Computed values

| Formula | Symmetry | System | Method | Remark | Result |
|---|---|---|---|---|---|
| sinoite (disilicon dinitride oxide) | - | Mn_Si, charge -2, spin 5/2, about C1 symmetry, nucleus: Mn with 1 O at 1.92 Å and 3 N at 1.99 to 2.02 Å, part of the defect and with the most spin | PBEsol on HSE06 geometries | - | net spin on the atom (in its Voronoi cell) 4.348 electrons |
| the reaction Al(CH3)2Cl* + NiCl2* → Al(CH3)2Cl2* + NiCl* on Al/Ni-terminated NiAl(110) | - | - | harmonic transition-state theory on optB88-vdW//rev-vdW-DF2 | the same calculation in rev-vdW-DF2 missed its lab check on barriers; further bonds break past the saddle | log10 of the forward rate constant in s⁻¹ (200 °C, per site at unit coverages) 10.3; log10 of the forward rate constant in s⁻¹ (300 °C, per site at unit coverages) 10.7; log10 of the forward rate constant in s⁻¹ (400 °C, per site at unit coverages) 10.9; log10 of the backward rate constant in s⁻¹ (300 °C, per site at unit coverages) 11.3 |
| IGZO | P2/m, #10 | N_O-N_O, row-ordered Ga/Zn, q = +2, S = 1, on the O site with 2 Ga + 2 Zn (mean 1.99 Å) and the O site with 3 In + 1 Zn (mean 2.12 Å), near-C1 symmetry | r²SCAN on HSE06 geometries | such values missed their lab check; the ground state is unsure; not corrected for spin contamination | zero-field splitting D (spin-spin part only) 20746 MHz; size of the zero-field splitting E (spin-spin part only) 343 MHz |
| *SiF₂ → *SiF + *F over Ir(100) | - | - | r²SCAN+rVV10//rev-vdW-DF2 | not checked against measurements | reaction energy (each species adsorbed separately) 0.14 eV |
| amorphous indium-gallium oxide (2:1 In:Ga) | - | In atom (bonded to 6 O; 3.85 Å from the defect) at an O vacancy (charge +2; the missing O was bonded to 4 In; nearest metals In at 2.3 Å, In at 2.4 Å, In at 2.5 Å, In at 2.8 Å and In at 3.0 Å) | HSE06 on r²SCAN geometries | such values missed their lab check, which had only other elements; a learned potential made the glass; the sign means little, as η is near 1 | quadrupole coupling C_Q of ¹¹⁵In -274 MHz |
| near-interface O vacancy at Al₂O₃ on cation-terminated In₀.₅Ga₀.₅As(001) | - | 1.0 Å into the amorphous Al2O3 from interface 1, the upper cation-terminated (001) face of In0.5Ga0.5As against Al2O3, total charge 0, reaction: the O vacancy + H2 → 2 H on its cations | r²SCAN + harmonic transition-state theory | one path at one site in one model; only H's modes are counted; no tunnelling; not checked against measurements | kinetic isotope effect on the forward rate, hydrogen over deuterium (at 125 °C) 2.4; kinetic isotope effect on the forward rate, hydrogen over deuterium (at 400 °C) 2.1; kinetic isotope effect on the reverse rate, hydrogen over deuterium (at 125 °C) 2.0; kinetic isotope effect on the reverse rate, hydrogen over deuterium (at 400 °C) 1.6 |
| α-quartz germanium dioxide | - | Pdᵢ | G0W0 from r²SCAN + r²SCAN relaxation energies | a lower state may be missing; less sure for a partly filled d or f shell; a charge may not be stable; the host's gap may be too narrow; not converged with the cell's size; not checked against measurements | transition level above valence band (-1/-2) 6.03 eV |
| non-polar orthorhombic (Pbcn) HfO2 with Al on 6.25% of the cation sites and Ta on 6.25% of the cation sites | - | clamped to the polar phase's (001) plane at -2% biaxial strain, in its own lowest orientation, one quasi-random Hf28Al2Ta2O64 cell | r²SCAN+rVV10 | not checked against measurements | shortest edge of the pseudocubic cell 4.880 Å; middle edge of the pseudocubic cell 5.129 Å; longest edge of the pseudocubic cell 5.671 Å |
| Al-Mo compound Al₅Mo | R3̄c, #167 | Cᵢ-Vac_Al, vacancy on the 18e Al site, in a hole beside the vacant site | DFT-r2SCAN | not checked against measurements | formation energy relative to that of C's most stable site (extreme Al-rich limit, where a native defect costs no energy) 1.27 eV; formation energy relative to that of C's most stable site (extreme Mo-rich limit, where a native defect costs no energy) 0.55 eV; formation energy relative to that of C's most stable site (chemical potentials midway between their two extremes) 0.82 eV |
| individual S atom on the (111) surface of Ag | - | - | transition-state theory on PBEsol with r²SCAN+rVV10's prefactor | the same calculation in r2SCAN+rVV10 missed its lab check on barriers | rate per path of hopping in the easiest direction (25 °C) 1.3e+09 s⁻¹; rate per path of hopping in the easiest direction (100 °C) 6.6e+09 s⁻¹; rate per path of hopping in the easiest direction (250 °C) 4.2e+10 s⁻¹; rate per path of hopping in the easiest direction (400 °C) 1.2e+11 s⁻¹ |
| gaseous P(OH)3 | - | name: trihydroxyphosphine | G0W0@ωB97X-D3(BJ)//ωB97X-D3(BJ) | - | binding energy of occupied level 1 (counted from the highest, with levels of like energy grouped) 10.0 eV; binding energy of occupied level 2 (counted from the highest, with levels of like energy grouped) 12.2 eV; binding energy of occupied level 3 (counted from the highest, with levels of like energy grouped) 13.3 eV; binding energy of occupied level 4 (counted from the highest, with levels of like energy grouped) 14.1 eV; binding energy of occupied level 5 (counted from the highest, with levels of like energy grouped) 15.1 eV; binding energy of occupied level 6 (counted from the highest, with levels of like energy grouped) 15.7 eV |
| m-zirconia | - | Ge_Zr, isotropic average, with 1e20 neutral defects per cm³ | r²SCAN + T-matrix and Boltzmann transport | this method missed its lab check; the host's anharmonic force constants fit less well than usual | lattice thermal conductivity at 300 K (free paths limited by boundaries to 20 nm) 4.71 W/(m K); lattice thermal conductivity at 300 K (free paths limited by boundaries to 100 nm) 6.74 W/(m K); lattice thermal conductivity at 300 K (free paths limited by boundaries to 1000 nm) 8.74 W/(m K) |
| cobalt disilicide | Fm3̄m, #225 | C1 fluorite lattice, fully relaxed shear along [112̄] on the (111) plane | DFT-r2SCAN | - | true shear stress (at 1.4% shear strain) 0.89 GPa; true shear stress (at 3.5% shear strain) 2.35 GPa; true shear stress (at 7% shear strain) 5.08 GPa; true shear stress (at 10.5% shear strain) 8.13 GPa; true shear stress (at 14% shear strain) 11.3 GPa; true shear stress (at 17.5% shear strain) 14.6 GPa |
| bare MgO(100) | - | B atom (in B2H6; bonded to 3 H, and to O and 2 Mg of the surface) of reacted B2H6 (rearranged), coverage 0.71 per nm² | HSE06 ΔSCF on r²SCAN+rVV10 geometries | its lab check passed, but had no case like this; other products may be lower | core-level B 1s binding energy (from the vacuum level of the adsorbate-free surface, calibrated to one measured line) 194.78 eV |
| hydroxylated α-cristobalite SiO₂(101) (4.9 OH/nm², single silanols) | - | etch step (*CH2)SiF3 + HF(g) → *CH3 + SiF4(g) (HF breaking the last Si-C back bond), 1.63 nm² supercell | transition-state theory on rev-vdW-DF2//r²SCAN+rVV10 | r2SCAN+rVV10 missed its lab check on barriers | log10 of the rate of crossing the barrier in s⁻¹ (from the gas at 1 Torr, per free site, 25 °C) -18.6; log10 of the rate of crossing the barrier in s⁻¹ (from the gas at 1 Torr, per free site, 250 °C) -9.7; log10 of the rate of crossing the barrier in s⁻¹ (from the gas at 1 Torr, per free site, 600 °C) -4.9; log10 of the rate constant of crossing the barrier in s⁻¹ (from the adsorbed state, 25 °C) -17.6; log10 of the rate constant of crossing the barrier in s⁻¹ (from the adsorbed state, 250 °C) -5.0; log10 of the rate constant of crossing the barrier in s⁻¹ (from the adsorbed state, 600 °C) 1.8 |
| am-In₂O₃ | - | O atom (bonded to 3 In; 3.49 Å from the defect) at interstitial H (charge -1; as a hydroxyl; nearest metals In at 2.7 Å, In at 2.8 Å, In at 2.9 Å, In at 3.2 Å and In at 3.7 Å) | DFT-r2SCAN | such values missed their lab check; a learned potential made the glass; metals trap two of the electrons, and in HSE06 such forms are almost never as stable as charge +1 | quadrupole coupling C_Q of ¹⁷O 4.89 MHz; field-gradient asymmetry η 0.45 |
| In-Ga-Zn oxide (amorphous, 5:1:6 metal atomic ratio) | - | O atom (of a hydroxyl; neighbours Zn at 2.05 Å (which has 4 O), In at 2.18 Å (6 O), In at 2.22 Å (5 O); H at 1.020 Å; 1.02 Å from the defect) at interstitial H (charge +1; as a hydroxyl; nearest metals Zn at 2.2 Å, In at 2.5 Å, Zn at 2.5 Å, In at 2.5 Å and In at 2.6 Å) | HSE06 ΔSCF on r²SCAN geometries | a learned potential made the glass; without the cell's charged background, about 0.2 eV higher per unit of positive charge | core-level O 1s binding-energy shift (relative to its element's mean in the defect-free film) 0.87 eV |
| beta-gallium oxide | C2/m, #12 | Zr_Ga-Vac_O, mean bond lengths 2.00 Å to the 6 O neighbours of the Ga site and 1.87 Å to the 3 Ga neighbours of the O site, net magnetization 1 μB at charge +2 and 0 μB at charge +1, metastable configuration of charge +2 | HISS | one charge is never the lowest (negative U); the pair isn't bound at some charges; such values missed their lab check | emission width at 0 K (electron capture at charge +2) 0.56 eV |
| Zn-doped antipolar orthorhombic Pbca Hf₀.₅Zr₀.₅O₂ with 3.12% Zn on the cation sites and 1.56% charge-compensating O vacancies on the O sites | - | in-plane lattice fixed to the polar phase's (001) plane at 0% biaxial strain, most stable orientation of this phase, one Zr₁₆Hf₁₅ZnO₆₃ special quasirandom structure | DFT-PBEsol | not checked against measurements | shortest edge of the pseudocubic cell 5.033 Å; middle edge of the pseudocubic cell 5.057 Å; longest edge of the pseudocubic cell 5.236 Å |
| gallium arsenide | F4̄3m, #216 | Ti dopant on the Ga sublattice at the As-core Lomer dislocation (pure edge), Burgers vector 1/2⟨110⟩, line along ⟨110⟩, glide plane (001), core structure: 5/7 ring, one defect per 16.0 Å of line | DFT-r2SCAN | this method missed its lab check in Si; may be much too strong, as the cell's other dislocations add to the shear; the crystal between the cell's cores is strongly sheared | binding energy to the dislocation (positive if they attract, charge 0) 0.48 eV |
| amorphous In-Zn oxide (In:Zn = 5:1) | - | In atom (bonded to 6 O; 3.58 Å from the defect) at interstitial H (charge -1; as H on metal; nearest metals In at 1.8 Å, In at 2.3 Å, In at 2.4 Å, In at 3.6 Å and In at 3.7 Å) | DFT-r2SCAN | not checked against measurements; a learned potential made the glass; usually not the lowest form at this charge; includes a lasting rearrangement of the glass; without the cell's charged background, about 0.2 eV higher per unit of positive charge; with the core hole its sign may differ | initial-state In 1s binding-energy shift (relative to its element's mean in the defect-free film) -0.02 eV; initial-state In 1s binding-energy shift (relative to the same atom without the defect) 0.16 eV |
| rock-salt lead selenide | Fm3̄m, #225 | Mo_Pb | r²SCAN+rVV10 with HSE06 band edges | a charge may not be stable; a further charge may be stable; this method missed its lab check | highest stable charge 2 e |
| freestanding ZrO₂ membrane with (1̄11) faces and 6 cation layers, derived from the monoclinic P21/c polymorph | - | no adsorbates, 1 Al substituting for Zr and 1 F substituting for O per 44 Å² supercell, dopants in the second cation plane | r²SCAN on r²SCAN+rVV10 geometries | the same calculation in r2SCAN+rVV10 missed its lab check | segregation energy from the film's middle (negative if favorable) -0.245 eV per Al |
| near-interface oxygen vacancy in a-Al₂O₃/a-SiO₂ | - | 0.9 Å into the amorphous SiO2 from interface 1, total charge 0, reaction: Si-Si + H2O → Si-OH + H-Si | RPBE | one path at one site in one model; an end point may not be fully relaxed; more than one step, with one saddle converged; not checked against measurements | energy of the transition state relative to the neutral site alone and H2O in the gas 2.25 eV |